DFT results

Formula	Space group	Method	Remark	Result
NiSi(BO₃)₂	R3̄, no. 148	r2SCAN+U	-	maximum phonon frequency 1432 cm-1; highest zone-centre LO frequency 1432 cm-1; average phonon frequency 609 cm-1; Debye temperature from the mean phonon frequency 1169 K; largest phonon DOS gap 253 cm-1; zero-point energy 113.3 meV per atom
K2Co(CO3)2·4H2O	P21/c	r2SCAN+U+rVV10	-	maximum phonon frequency 3422 cm-1; highest zone-centre LO frequency 3422 cm-1; average phonon frequency 893 cm-1; Debye temperature from the mean phonon frequency 1714 K; largest phonon DOS gap 1156 cm-1; zero-point energy 166.1 meV per atom
CaI₂·2H₂O	C2/m, no. 12	r2SCAN+rVV10	-	maximum phonon frequency 3655 cm-1; highest zone-centre LO frequency 3655 cm-1; average phonon frequency 815 cm-1; Debye temperature from the mean phonon frequency 1564 K; largest phonon DOS gap 1914 cm-1; zero-point energy 151.6 meV per atom
Ca2Ti2SnO8	C2/m	r2SCAN	-	maximum phonon frequency 734 cm-1; highest zone-centre LO frequency 734 cm-1; average phonon frequency 366 cm-1; Debye temperature from the mean phonon frequency 702 K; largest phonon DOS gap 0 cm-1; zero-point energy 68.0 meV per atom
MnC₁₀O₂N₈H₈	P1̄, no. 2	r2SCAN+rVV10	-	maximum phonon frequency 3211 cm-1; highest zone-centre LO frequency 3211 cm-1; average phonon frequency 958 cm-1; Debye temperature from the mean phonon frequency 1837 K; largest phonon DOS gap 717 cm-1; zero-point energy 178.1 meV per atom
TlSbTe₂	R3̄m, no. 166	r2SCAN+rVV10	may be too low, without LO-TO splitting	maximum phonon frequency 158 cm-1
Ba(OH)Br	Pnma, no. 62	r2SCAN	-	maximum phonon frequency 3789 cm-1; highest zone-centre LO frequency 3789 cm-1; average phonon frequency 503 cm-1; Debye temperature from the mean phonon frequency 965 K; largest phonon DOS gap 3220 cm-1; zero-point energy 93.6 meV per atom
Sr(BrO₃)₂·H₂O	C2/c, no. 15	r2SCAN	-	maximum phonon frequency 3659 cm-1; highest zone-centre LO frequency 3659 cm-1
Ba₃SnP₃	P2₁/c, no. 14	r2SCAN+rVV10	-	maximum phonon frequency 339 cm-1; highest zone-centre LO frequency 339 cm-1; average phonon frequency 138 cm-1; Debye temperature from the mean phonon frequency 264 K; largest phonon DOS gap 35 cm-1; zero-point energy 25.6 meV per atom
Na₄PbO₄	P1̄, no. 2	r2SCAN	-	maximum phonon frequency 612 cm-1; highest zone-centre LO frequency 612 cm-1; average phonon frequency 255 cm-1; Debye temperature from the mean phonon frequency 490 K; largest phonon DOS gap 128 cm-1; zero-point energy 47.5 meV per atom
La(BF₄)₃	P6₃/m, no. 176	r2SCAN	-	maximum phonon frequency 1331 cm-1; average phonon frequency 438 cm-1; Debye temperature from the mean phonon frequency 840 K; largest phonon DOS gap 217 cm-1; zero-point energy 81.4 meV per atom; constant-volume specific heat capacity at 298 K 0.692 kJ/(kg K)
ZnNiFe₄O₈	R3m, no. 160	r2SCAN+U	-	maximum phonon frequency 664 cm-1; average phonon frequency 351 cm-1; Debye temperature from the mean phonon frequency 673 K; largest phonon DOS gap 0 cm-1; zero-point energy 65.2 meV per atom; constant-volume specific heat capacity at 298 K 0.569 kJ/(kg K)
Mn₂FeGe₅	P4̄n2, no. 118	r2SCAN	may be too low, without LO-TO splitting	maximum phonon frequency 330 cm-1
SrHgO2	R-3m	r2SCAN	-	maximum phonon frequency 723 cm-1; highest zone-centre LO frequency 721 cm-1; average phonon frequency 248 cm-1; Debye temperature from the mean phonon frequency 475 K; largest phonon DOS gap 249 cm-1; zero-point energy 46.1 meV per atom
ordered Mg₀.₅Cd₀.₅Te	Pmn2₁, no. 31	r2SCAN+rVV10	-	maximum phonon frequency 275 cm-1; highest zone-centre LO frequency 275 cm-1; average phonon frequency 130 cm-1; Debye temperature from the mean phonon frequency 250 K; largest phonon DOS gap 80 cm-1; zero-point energy 24.2 meV per atom
ordered In₀.₅Al₀.₅N	Pmc2₁, no. 26	r2SCAN	-	maximum phonon frequency 804 cm-1; highest zone-centre LO frequency 804 cm-1; average phonon frequency 428 cm-1; Debye temperature from the mean phonon frequency 820 K; largest phonon DOS gap 56 cm-1; zero-point energy 79.5 meV per atom
Hg₂CdS₃	Cmc2₁, no. 36	r2SCAN+rVV10	-	maximum phonon frequency 296 cm-1; average phonon frequency 157 cm-1; Debye temperature from the mean phonon frequency 300 K; largest phonon DOS gap 73 cm-1; zero-point energy 29.1 meV per atom; constant-volume specific heat capacity at 298 K 0.230 kJ/(kg K)
HfCuGe	I4/mmm, no. 139	r2SCAN	-	maximum phonon frequency 252 cm-1; average phonon frequency 158 cm-1; Debye temperature from the mean phonon frequency 304 K; largest phonon DOS gap 20 cm-1; zero-point energy 29.4 meV per atom; constant-volume specific heat capacity at 298 K 0.225 kJ/(kg K)
MgP₂	Cmce, no. 64	r2SCAN	-	maximum phonon frequency 464 cm-1; highest zone-centre LO frequency 464 cm-1; average phonon frequency 255 cm-1; Debye temperature from the mean phonon frequency 488 K; largest phonon DOS gap 80 cm-1; zero-point energy 47.3 meV per atom
BiScO4	P2/c	r2SCAN	-	maximum phonon frequency 694 cm-1; highest zone-centre LO frequency 689 cm-1; average phonon frequency 348 cm-1; Debye temperature from the mean phonon frequency 667 K; largest phonon DOS gap 0 cm-1; zero-point energy 64.6 meV per atom
SrMgB₂O₅	P2₁/c, no. 14	r2SCAN	-	maximum phonon frequency 1484 cm-1; highest zone-centre LO frequency 1484 cm-1; average phonon frequency 536 cm-1; Debye temperature from the mean phonon frequency 1028 K; largest phonon DOS gap 152 cm-1; zero-point energy 99.7 meV per atom
CdI2-type MgI₂	-	r2SCAN+rVV10	-	maximum phonon frequency 291 cm-1; highest zone-centre LO frequency 291 cm-1; average phonon frequency 118 cm-1; Debye temperature from the mean phonon frequency 226 K; largest phonon DOS gap 57 cm-1; zero-point energy 22.0 meV per atom
CsGd₂Ag₃Te₅	Cmcm, no. 63	r2SCAN+rVV10	-	maximum phonon frequency 154 cm-1; average phonon frequency 89 cm-1; Debye temperature from the mean phonon frequency 171 K; largest phonon DOS gap 0 cm-1; zero-point energy 16.6 meV per atom; constant-volume specific heat capacity at 298 K 0.191 kJ/(kg K)
Ba₂Se₃	C2/m, no. 12	r2SCAN+rVV10	-	maximum phonon frequency 185 cm-1; highest zone-centre LO frequency 185 cm-1; average phonon frequency 99 cm-1; Debye temperature from the mean phonon frequency 190 K; largest phonon DOS gap 0 cm-1; zero-point energy 18.4 meV per atom
MgAgAs-type HoAuSn	-	r2SCAN	may be too low, without LO-TO splitting	maximum phonon frequency 159 cm-1
Y₃SbO₇	P1̄, no. 2	r2SCAN	-	maximum phonon frequency 783 cm-1; average phonon frequency 348 cm-1; Debye temperature from the mean phonon frequency 667 K; largest phonon DOS gap 0 cm-1; zero-point energy 64.7 meV per atom; constant-volume specific heat capacity at 298 K 0.425 kJ/(kg K)
CuAlCr₄S₈	F4̄3m, no. 216	r2SCAN	-	maximum phonon frequency 450 cm-1; highest zone-centre LO frequency 444 cm-1; average phonon frequency 260 cm-1; Debye temperature from the mean phonon frequency 498 K; largest phonon DOS gap 19 cm-1; zero-point energy 48.3 meV per atom
Bi₂FeSbO₈	Cmmm, no. 65	r2SCAN+U	has imaginary modes; may be too low, without LO-TO splitting	maximum phonon frequency 672 cm-1
Ba3Mg2Cu2Sb4	P-3m1	r2SCAN+rVV10	-	maximum phonon frequency 278 cm-1; highest zone-centre LO frequency 266 cm-1; average phonon frequency 122 cm-1; Debye temperature from the mean phonon frequency 234 K; largest phonon DOS gap 41 cm-1; zero-point energy 22.6 meV per atom
ZnMn2F6	P42/mnm	r2SCAN+U	-	maximum phonon frequency 498 cm-1; average phonon frequency 245 cm-1; Debye temperature from the mean phonon frequency 470 K; largest phonon DOS gap 0 cm-1; zero-point energy 45.5 meV per atom; constant-volume specific heat capacity at 298 K 0.679 kJ/(kg K)
CsHoZnSe3	Cmcm	r2SCAN+rVV10	-	maximum phonon frequency 246 cm-1; highest zone-centre LO frequency 246 cm-1; average phonon frequency 121 cm-1; Debye temperature from the mean phonon frequency 232 K; largest phonon DOS gap 14 cm-1; zero-point energy 22.5 meV per atom
CsNiI₃	P6₃/mmc, no. 194	r2SCAN+U+rVV10	-	maximum phonon frequency 176 cm-1; average phonon frequency 81 cm-1; Debye temperature from the mean phonon frequency 155 K; largest phonon DOS gap 15 cm-1; zero-point energy 15.0 meV per atom; constant-volume specific heat capacity at 298 K 0.215 kJ/(kg K)